| compound | functional | remark | activation energy from the adsorbed reactant [eV] |
|---|---|---|---|
| CCHCCH2O(a) → CCHCCHO(a) + H(a) on the Ru(10-11) facet | r2SCAN+rVV10//rev-vdW-DF2 | the same calculation in rev-vdW-DF2 missed its lab check | 0.41 |